DFT results

Crystal	System	Theory	Remark	Result
clean TiN(100)	reaction Si(nPr)Cl3 → SiC3H7Cl2* + Cl* (Si(nPr)Cl3 = trichloro(propyl)silane), lateral cell area: 1.16 nm²	RPBE//r2SCAN+rVV10	r2SCAN+rVV10 missed its lab check on barriers; its electronic state is in doubt	activation barrier from the adsorbed state 0.83 eV; apparent activation energy relative to the separated reactants 0.94 eV
GaN	Ge replacing Ga (Ge_Ga), charge state +1	r2SCAN meta-GGA	such values missed their lab check, which had only other elements	ΔE_B(Ga 2p) relative to the perfect crystal (initial state, mean of 12 atoms 3.2 Å from the defect centre) 0.49 eV
dissociative electron attachment to gas-phase RhH yielding H⁻ and Rh	-	ωB97M-V//ωB97X-D3(BJ)	not checked against measurements; a ground state's spin is unsure; an atom's spin-orbit lowering may be too small	minimum energy thermochemically required for the reaction at 0 K 2.22 eV
OH-terminated m-ZrO2(-111) (4.5 bridging OH nm⁻²)	N atom (in C9H24HfN3; bonded to 2 C and Hf) of the adsorbed product of the step O-H* + Hf(NEtMe)4 → O-Hf(NEtMe)3* + HNEtMe, adsorbate coverage of 0.75 per nm²	HSE06 ΔSCF on r2SCAN+rVV10 geometries	its lab check passed, but had no case like this; the product may have lower forms	binding energy E_b of the nitrogen 1s level with respect to the vacuum level of the surface without adsorbates (calibrated to one measured line) 402.12 eV
SiClI3* → SiClI2* + I* on the Si-terminated TaSi2(10-12) surface	-	rev-vdW-DF2	not checked against measurements; the surface itself rearranges	ΔE_r (each adsorbed species calculated separately) -1.68 eV
bare Mo(110)	reaction SiH3(NiPr2) → SiH2(NiPr2)* + H* (SiH3(NiPr2) = (diisopropylamino)silane) at a full inhibitor layer of butanethiol (bound by BuSH → C4H9S* + ½ H2; 5.9 per nm²), 1.54 nm² cell, gas at 10 Pa	transition-state theory on optB88-vdW//r2SCAN+rVV10	not checked against measurements; from a constrained structure, not a true saddle; the inhibitors move aside, over an unknown barrier; the top may be a constrained point on the way into the layer; with estimated vibrations	Arrhenius activation energy E_a with the adsorbed state as initial state, T = 250 °C 3.68 eV; common logarithm of the forward reaction rate coefficient (per second, from the adsorbed state) at 250 °C -23.3; log10 of the fraction of impinging molecules that react at 250 °C -36.7
gaseous CHFClI	name: chlorofluoroiodomethane	CCSD(T)//ωB97X-D3(BJ)	not checked against measurements	adiabatic electron affinity (optimised anion fragmented but still loosely held together) 1.32 eV
Si0.75Ge0.25(110)/SiO2 heterostructure with the Si0.75Ge0.25 epitaxially strained to Si	model's 72 O atoms bonded to two Si in the amorphous SiO2 in a stack	PBEsol on HSE06 geometries	atoms' shifts narrowly missed their lab check; one small model of the interface	mean O 1s chemical shift (initial state) from the average binding energy in the bulk-like region of the amorphous SiO2 0.02 eV; minimum initial-state O 1s core-level shift relative to the mean line inside the amorphous SiO2 -0.22 eV; maximum O 1s binding-energy shift in the initial-state approximation, referenced to the mean in the amorphous SiO2 interior 0.22 eV